Computed values

Q: What does GGA-PBEsol give for the band of the antisymmetric N-H stretch of weakly hydrogen-bonded NH2 bonded to Hf and Si (the higher in wavenumber of 2 such; one mode per cell) at the reacting site after the step N-H* + N-HfCl3* → (N)2HfCl2* + HCl (earlier: HfCl4 binds at N-H and loses Cl as HCl) on β-Si3N4(0001) surface terminated with 6.0 NH2 and 6.0 NH per nm² (1.5 nm² surface cell) (remark: not checked against measurements; another conformer than in r2SCAN+rVV10; the product may have lower forms)?
A: The infrared intensity (per cell, field normal to the surface) is 14 km/mol.